At the DFT-r2SCAN level, the (10-11) face of trigonal YAlTeO6 (P-31c) (remark: may be polar) shows a surface formation energy of 1.59 J m-2.
According to r2SCAN+U, the (001) face of tetragonal LiFe2CrRh2O8 (P4_32_12) has a surface formation energy of 1.66 J m-2.
At the DFT-r2SCAN level, the (112) face of orthorhombic MgB2C2 (Cmce) shows a surface formation energy of 1.87 J m-2.
At the DFT-r2SCAN level, the (10-10) face of hexagonal Sr2Tl (P-62m) shows a surface formation energy of 0.48 J m-2.
At the DFT-r2SCAN level, the (051) face of orthorhombic Co3AlSi5 (Imm2) (ISPIN = 1) shows a surface formation energy of 1.82 J m-2.
At the r2SCAN+rVV10 level, the (10-1) face of monoclinic Sr2Mg2Sb3 (C2/m) shows a surface formation energy of 0.60 J m-2.
According to DFT-r2SCAN, the (01-11) surface of HfTa4MoAs6 (P3m1) has a surface formation energy of 1.34 J m-2.
At the r2SCAN+rVV10 level, the (0001) face of hexagonal Pt3InAs (P-6m2) (remark: perhaps lowered by a distortion) shows a surface formation energy of 0.84 J m-2.
According to DFT-r2SCAN, the (031) face of orthorhombic CaYZn4 (Immm) has a surface formation energy of 1.09 J m-2.
According to DFT-r2SCAN, the (310) face of monoclinic Zn10Ni3O16 (C2/m) (ISPIN = 1) (remark: may be polar) has a surface formation energy of 1.11 J m-2.
According to r2SCAN+rVV10, the (22-1) face of monoclinic Na2LaSbS4 (C2) has a surface formation energy of 0.52 J m-2.
According to r2SCAN+rVV10, the (010) face of triclinic TlNbI3Br2Cl (P1) (remark: perhaps lowered by a distortion) has a surface formation energy of 0.16 J m-2.
At the DFT-r2SCAN level, the (131) face of orthorhombic Mg3V2O8 (Cmce) shows a surface formation energy of 0.96 J m-2.
At the DFT-r2SCAN level, the (011) face of orthorhombic ScPtCd (Cmcm) shows a surface formation energy of 1.13 J m-2.
At the DFT-r2SCAN level, the (100) surface of Mg2AlF7 (C2/m) shows a surface formation energy of 0.37 J m-2.
At the r2SCAN+rVV10 level, the (10-17) surface of rhombohedral BiI3 (R-3) shows a surface formation energy of 0.19 J m-2.
According to r2SCAN+rVV10, the (105) face of tetragonal TiF4 (I4/mmm) (remark: perhaps lowered by a distortion) has a surface formation energy of 0.30 J m-2.
At the DFT-r2SCAN level, the (11-20) surface of GaAlO3 (R3c) shows a surface formation energy of 1.95 J m-2.
At the DFT-r2SCAN level, the (01-12) face of trigonal Sr3Pd2Cu (P-3m1) shows a surface formation energy of 0.62 J m-2.
At the DFT-r2SCAN level, the (001) face of orthorhombic In2O3 (Pbcn) shows a surface formation energy of 1.48 J m-2.
At the DFT-r2SCAN level, the (100) face of monoclinic SrFe2O4 (P2_1/c) shows a surface formation energy of 0.93 J m-2.
According to DFT-r2SCAN, the (010) face of orthorhombic ordered Cd0.5Zn0.5O (Pmn2_1) has a surface formation energy of 1.01 J m-2.
According to DFT-r2SCAN, the (111) face of orthorhombic VMn2Co3Ge3 (Amm2) has a surface formation energy of 1.67 J m-2.
At the DFT-r2SCAN level, the (100) surface of Mn7Ni4Al5 (P-43m) shows a surface formation energy of 1.83 J m-2.
According to DFT-r2SCAN, the (110) surface of CaMg2WN4 (Pmn21) has a surface formation energy of 1.12 J m-2.
At the DFT-r2SCAN level, the (0001) face of trigonal Mg3H4O (P3m1) shows a surface formation energy of 0.03 J m-2.
According to DFT-r2SCAN, the (0001) face of rhombohedral K4Dy3BiS8 (R-3m) has a surface formation energy of 0.57 J m-2.
According to DFT-PBEsol, the (112) face of tetragonal PdHgAs (I4/mmm) has a surface formation energy of 0.67 J m-2.
At the r2SCAN+rVV10 level, the (130) surface of Sr6CoAl2Ta3O18 (Immm) (no spin) shows a surface formation energy of 1.65 J m-2.
According to r2SCAN+rVV10, the (311) surface of ZnGaAl2 (P4/mmm) has a surface formation energy of 0.98 J m-2.
At the DFT-r2SCAN level, the (110) face of orthorhombic Ag2PdPtS4 (Pbam) (remark: may be polar) shows a surface formation energy of 0.63 J m-2.
At the DFT-r2SCAN level, the (321) face of tetragonal Sm5Ir3 (P4/ncc) shows a surface formation energy of 1.13 J m-2.